Computed values

1. AlGaV2O8 (C2/m, no. 12): DFT-HSE06 theoretical VBM–CBM gap 4.85 eV
2. CaHOF (R3m, no. 160): DFT-r2SCAN unit-cell parameter a 3.576 Å, length of lattice vector c 14.83 Å, volumetric mass density 2.308 g/cm³, mean nearest-neighbor separation 1.524 Å, min. H–1NN distance 0.969 Å, longest H–neighbour distance in the first coordination sphere 0.969 Å
3. InGa6P7 (R3m, no. 160), +1% (0001) biaxial strain: r2SCAN+rVV10 V/N 21.1 Å³/atom
4. Hg4SSe3 (R3m, no. 160), lattice fixed to that of Cd4SSe3: DFT-PBEsol (remark: without LO-TO splitting) highest optical phonon frequency at Γ 255 1/cm
5. Ag2InBS4 (I-4, no. 82), +1% (001) biaxial strain: QSGW theoretical VBM–CBM gap 2.69 eV
6. WPtCu (I4mm, no. 107): DFT-r2SCAN V/N 14.1 Å³/atom
7. copper aluminum diselenide (CuAlSe2) (P4_2/m, no. 84): PET-MAD-S 1.6 (machine-learned potential) formation energy per atom -0.63 eV per atom
8. Rb2CuAuO4 (Amm2, no. 38): DFT-PBEsol modulus of rigidity (Hill average) 14.03 GPa, aggregate Young's modulus Y (VRH) 36.92 GPa, highest phonon frequency at q = 0 for the cell used in the calculation 632.4 1/cm, mixing enthalpy with respect to Cmcm RbCuO2 and Cmcm RbAuO2 11.00 meV per atom, ν (Hill average) 0.316, longitudinal acoustic velocity (polycrystalline average) 3.227 km/s
9. Cu2CaSiS4 (I-42m, no. 121): DFT-HSE06 theoretical min. direct gap 3.302 eV
10. Zr2VMn (R-3m, no. 166): DFT-PBEsol v_t (polycrystal) 2.405 km/s, Θ_D (elastic) 315.5 K
11. TaSiP2 (Amm2, no. 38): DFT-r2SCAN theoretical VBM–CBM gap 0.00 eV
12. Ca3ZnO4 (Pm): DFT-PBEsol (remark: without LO-TO splitting) highest optical phonon frequency at Γ 511 1/cm
13. Hf2GaSb3 (P-4m2), at 6 GPa: HISS (remark: without LO-TO splitting) highest optical phonon frequency at Γ 222 1/cm
14. K2ZnGeO4 (I-4): DFT-r2SCAN V/N 15.1 Å³/atom
15. YZrZnCd (I4/mmm, no. 139): vdW-DF-cx density of states within about 0.2 eV of the Fermi energy 0.949 states/eV per atom
16. Ti3Ru (Immm, no. 71), lattice fixed to that of Zr3Ru: DFT-r2SCAN density of states within about 0.2 eV of the Fermi energy 1.170 states/eV per atom, mean Fermi speed 1.938 10⁵ m/s
17. ZnV2Te4 (C2/m, no. 12): DFT-HSE06 density of states within about 0.2 eV of the Fermi energy 0.083 states/eV per atom, degree of spin polarisation around E_F 57.80 %, largest atomic spin magnetic moment 2.260 μ_B
18. TaNi2 (Cmmm), on the lattice of TaRh2: DFT-r2SCAN mean nearest-neighbor separation 2.688 Å, average Ni-site bond length (12 nearest neighbors) 2.761 Å
19. lead dioxide (PbO2) (Pnma, no. 62): DFT-HSE06 ΔE relative to Pnnm 93.65 meV per atom
20. YSc5WO12 (P1): DD-r2SCANH theoretical VBM–CBM gap 5.41 eV
21. TeSe2 (C2, no. 5): r2SCAN+D3(BJ) theoretical min. direct gap 0.901 eV
22. LiSnSb (P3m1, no. 156): DFT-r2SCAN density of states within about 0.2 eV of the Fermi energy 0.135 states/eV per atom
23. BaNiZnH6 (P-6m2, no. 187): DFT-HSE06 theoretical VBM–CBM gap 0.00 eV
24. GeSc2STe3 (R3m, no. 160), +0.5% (0001) biaxial strain: r2SCAN+rVV10 unit-cell parameter a 3.954 Å, length of lattice vector c 40.86 Å, volumetric mass density 5.200 g/cm³, mean nearest-neighbor separation 2.765 Å, min. Sc–1NN distance 2.727 Å, longest Sc–neighbour distance in the first coordination sphere 2.851 Å
25. MgCdS2 (R3m, no. 160), -0.75% (0001) biaxial strain: CHGNet 0.3.0 (machine-learned potential) V/N 24.6 Å³/atom
26. BaAg2Se2 (I4_1/amd, no. 141): DFT-PBEsol theoretical VBM–CBM gap 1.79 eV
27. AuAgCu (Imm2, no. 44): DFT-r2SCAN formation energy per atom 0.00 eV per atom
28. Zr2CSb (P6_3/mmc, no. 194): DFT-PBEsol C33 243.9 GPa, C44 110.2 GPa, ν (Hill average) 0.307, longitudinal acoustic velocity (polycrystalline average) 5.530 km/s, v_t (polycrystal) 2.918 km/s, Θ_D (elastic) 374.2 K
29. rhombohedral bismuth telluride, under 6 GPa: M06-2X theoretical VBM–CBM gap 2.77 eV; vs experiment: Bi2Te3 (tetradymite-type, R-3m) at ambient pressure: band gap 0.13 eV (300 K)
30. NbAu4 (C2/m, no. 12): HISS V/N 17.2 Å³/atom
31. KAlTe2 (I4/mcm, no. 140): DFT (LDA) V/N 29.8 Å³/atom
32. HfTiZn (P4/nmm): DFT-PBEsol V/N 17.4 Å³/atom